## YZr [Pbcm, no. 57], (100) surface plane
r2SCAN meta-GGA results
remark: on (100), next to Y
r2SCAN activation energy for dissociation of adsorbed H₂O: 0.09 eV
r2SCAN transition-state energy for H₂O dissociation: -0.692 eV

## HfMo₂ [P6₃/mmc, no. 194], (101̄0) surface plane
r2SCAN meta-GGA results
remark: on the Hf2Mo3 side of (10−10), next to Hf
r2SCAN activation energy for dissociation of adsorbed H₂O: 0.19 eV
r2SCAN transition-state energy for H₂O dissociation: -0.831 eV

## Mg₂RhIn₅ [Cmcm, no. 63], (001) surface plane
r2SCAN meta-GGA results
remark: on (001), O next to Mg, H to In and Mg
r2SCAN activation energy for dissociation of adsorbed H₂O: 1.21 eV
activation barrier E_a for dissociative adsorption of H₂O(g) calculated with the r2SCAN functional: 0.96 eV
r2SCAN transition-state energy for H₂O dissociation: 0.956 eV

## AgGa [Pmmn, no. 59], (010) surface plane
r2SCAN meta-GGA results
remark: on (010), O next to Ga, H to Ag
r2SCAN activation energy for dissociation of adsorbed H₂O: 1.31 eV
activation barrier E_a for dissociative adsorption of H₂O(g) calculated with the r2SCAN functional: 1.16 eV
r2SCAN transition-state energy for H₂O dissociation: 1.159 eV